PBEsol run on Ag2MgSiS2Se2 (C2) finished: ⟨dNN⟩ (Ag site, 4-fold coordination) = 2.547 Å
r2SCAN+D3(BJ) run on ordered AgAsSe0.5S0.5 (Pc) finished: ⟨dNN⟩ (Ag site, 4-fold coordination) = 2.648 Å